Computed values

Li2SiSeO6 (#146) (at the lattice parameters of Li2SiTeO6) was studied in DFT-PBEsol, where its reciprocal of the direction-averaged inverse hole effective mass equals 2.922 m0, its Voigt–Reuss–Hill shear modulus equals 44.37 GPa, its modulus of elasticity (Hill average) equals 109.1 GPa, its elastic stiffness constant C11 equals 268.0 GPa and its elastic stiffness constant C12 equals 69.97 GPa.

CsAsF4 (#5) was studied in SCAN (remark: doubtful), where its reciprocal of the direction-averaged inverse hole effective mass equals 5.737 m0.

CsSiN (#129) was studied in DFT-r2SCAN (remark: doubtful), where its reciprocal of the direction-averaged inverse hole effective mass equals 2.246 m0.

Within rev-vdW-DF2, Ag2SnCl6 (#148) ((0001) biaxial strain, ε = -3%) (remark: doubtful) is found to have a reciprocal of the direction-averaged inverse hole effective mass of 1.704 m0.

C14H4S12 (P-1) (+2.4% biaxial strain in the (010) plane) was studied in r2SCAN+D3(BJ)-ATM, where its reciprocal of the direction-averaged inverse hole effective mass equals 1.903 m0, its strain energy equals 2.050 meV/atom and its direction-averaged in-plane stress σ_ip (positive for tension) equals 0.643 GPa.

H3GaNF3 (#39) ((010) biaxial strain, ε = +1.5%) was studied in DFT-PBEsol (remark: doubtful), where its reciprocal of the direction-averaged inverse hole effective mass equals 4.600 m0.

Within WC, Au2CdGeS4 (#31) (remark: doubtful) is found to have a reciprocal of the direction-averaged inverse hole effective mass of 0.740 m0.

Within DFT-r2SCAN, PbZnSSe (#160) is found to have a reciprocal of the direction-averaged inverse hole effective mass of 0.415 m0.

Within AK13, Zn3STe2 (#156) is found to have a reciprocal of the direction-averaged inverse hole effective mass of 0.420 m0.

Within rVV10, SnH3BrClF (#62) is found to have a reciprocal of the direction-averaged inverse hole effective mass of 3.040 m0, a Voigt–Reuss–Hill shear modulus of 3.13 GPa, a modulus of elasticity (Hill average) of 7.95 GPa and an isotropic Poisson ratio (VRH) of 0.270.

Within GAM, H2InCl5 (#1) (at the lattice parameters of H2GaCl5) (remark: doubtful) is found to have a reciprocal of the direction-averaged inverse hole effective mass of 2.297 m0.

Within mBEEF, TeO2 (#15) (shear strain of +3% between the [100] and [010] directions) is found to have a reciprocal of the direction-averaged inverse hole effective mass of 1.131 m0.

Within DFT-PBEsol, BaSr3SeTe3 (#38) (+2% biaxial strain parallel to (010), zero out-of-plane strain) is found to have a reciprocal of the direction-averaged inverse hole effective mass of 0.379 m0, a strain energy of 8.135 meV/atom and a direction-averaged in-plane stress σ_ip (positive for tension) of 1.732 GPa.

Cu2AuInTiSe4 (#111) was studied in DFT-r2SCAN, where its reciprocal of the direction-averaged inverse hole effective mass equals 0.866 m0.

Within DFT (LDA), BaSrCl4 (#123) ((110) biaxial strain, ε = +0.8%) is found to have a reciprocal of the direction-averaged inverse hole effective mass of 0.943 m0, a strain energy of 0.909 meV/atom and a direction-averaged in-plane stress σ_ip (positive for tension) of 0.645 GPa.

Within r2SCAN+D3(BJ), In2O2ClBr (#25) (remark: doubtful) is found to have a reciprocal of the direction-averaged inverse hole effective mass of 0.913 m0.